r2SCAN + one-dimensional multiphonon theory with HSE06 coupling gives a substitutional Ni impurity at the Al site in sapphire (aluminum(III) oxide) (total magnetic moment 0 μB for q = +1 and 1 μB for q = 0) (remark: other routes probably dominate; such values missed their lab check badly, and real capture can be far faster) a direct multiphonon capture cross-section at 300 K (hole capture at charge 0) of 9.5e-18 cm².
r2SCAN+rVV10 predicts that HfO₂ in the antipolar Pbca structure with a cation-site Sn doping level of 6.25% (ε_xx = ε_yy = 0% referred to the polar phase's (111) plane, this phase's own lowest-energy orientation, one SQS realization, Hf₃₀Sn₂O₆₄) has a mean Bader charge of Sn of 2.60 e, a mean Bader charge of Hf of 2.73 e and a mean Bader charge of O of -1.36 e.
r2SCAN ΔSCF on HSE06 geometries predicts that a Si atom (bonded to 1 H at 1.48 Å and 3 Si at 2.32 to 2.33 Å; bonded to the added H; 2.1 Å into the Si from the interface) at a Si vacancy with added 2 H (charge -1; spin moment 1 μB; 3.4 Å into the Si from the interface) in a stack of SiO₂/Si(001) (model 3) (remark: atoms' shifts narrowly missed their lab check; one small model of the interface; the mean of any spin-split line; the frozen core made Si's shifts 12% too large in test molecules) has a core-level Si 2p binding-energy shift (relative to the mean line inside the Si without the defect) of -0.52 eV.
DD-r2SCAN gives Fe on Ga's site next to interstitial H in β-Ga2O3 (space group C2/m) (on the Ga site with 6 O neighbours at a mean 2.00 Å, net spin 4 μB at charge +2 and 5 μB at charge +1) (remark: the pair isn't bound at some charges; the host also self-traps holes; from an extrapolated curve; such barriers missed their lab check, and real ones can be far lower) a classical capture barrier from the configuration-coordinate curves (hole capture at charge +1) of 0.05 eV and a Marcus capture barrier (hole capture at charge +1) of 0.06 eV.
r2SCAN predicts that the recoil ejection of Ge from the surface of bare Si₀.₅Ge₀.₅(100)-p(2×2) with asymmetric dimers (Ge recoil perpendicular to and away from the surface, site 0.05 Å below the outermost atom, 3 Ge–Si surface bonds, cell area 1.22 nm², 0 K) (remark: on a coarse k-mesh that may miss the band edges) has a theoretical band gap of the slab (before the kick) of 0.58 eV.
RPBE predicts that diffusion of the pair of substitutional Ni and a vacancy on Ru sites in bulk CsCl-type RuAl (remark: not checked against measurements) has a migration barrier of 2.01 eV.
r2SCAN gives the bound H–vacancy pair, with the vacancy on the Si site, in tetragonal moly disilicide (MoSi₂) (space group I4/mmm) (H coordinated by 1 Mo and 4 Si) (remark: rough, from a coarse k-mesh) a relaxation volume of -1.6 Å³.
a collision-limit estimate on ωB97M-V//PBE0-D3(BJ) predicts that the gas-phase reaction [Ti(CF3)4]2 → 2 Ti(CF3)4 (remark: not checked against measurements; the functionals disagree widely; a species has a lower, rearranged form) has a log10 of an upper bound on the high-pressure rate constant in s⁻¹ (200 °C) of 0.3, a log10 of an upper bound on the high-pressure rate constant in s⁻¹ (300 °C) of 4.0 and a log10 of an upper bound on the high-pressure rate constant in s⁻¹ (400 °C) of 6.5.
r2SCAN predicts that ZnTe (F-43m) at 6.25% I occupancy of the Te site (1.1×10²¹ I atoms per cm³) (regular array of uncharged dopant atoms, r2SCAN+rVV10-optimized cell of the undoped host, spin-orbit effects omitted) (remark: the same calculation in HSE06 missed its lab check) has a rise of the absorption edge (undoped host with as many electrons in rigid bands) of 0.777 eV, an optical effective mass (undoped host with as many electrons in rigid bands) of 0.283 m_e and a unscreened plasma energy (undoped host with as many electrons in rigid bands) of 2.33 eV.
rev-vdW-DF2//r2SCAN+rVV10 gives initially clean InP(110) after adsorption of 1.4 I atoms per nm² (1.47 nm² supercell) (remark: r2SCAN+rVV10 missed its lab check on level shifts) a shift of the vacuum level from the unmodified surface (against the potential deep in the slab) of 0.30 eV.
r2SCAN gives an O atom (bonded to 2 Ga and 1 Zn; to 2 Ga and 2 Zn without the defect; 3.85 Å from the defect) at interstitial H (charge +1; as a hydroxyl; nearest metals Zn at 2.4 Å, Zn at 2.5 Å, Ga at 2.6 Å, Zn at 2.7 Å and Ga at 3.0 Å) in amorphous Ga-Zn oxide (Ga:Zn = 2:1) (remark: such values missed their lab check; a learned potential made the glass; includes a lasting rearrangement of the glass) a quadrupole coupling C_Q of ¹⁷O of 3.84 MHz and a field-gradient asymmetry η of 0.26.
HISS predicts that a near-interface C dangling bond (three C–Si back bonds) in polar-face 4H-SiC/SiO₂ after O addition (4H-SiC(000-1) C-face/SiO₂, interface no. 2, 0.9 Å on the semiconductor side) (remark: one site in one model; a lower structure may be missing; the passivant also bonds to other atoms; the same calculation in HSE06 missed its lab check) has a transition level above valence band of 4H-SiC (0/-1) of 2.18 eV.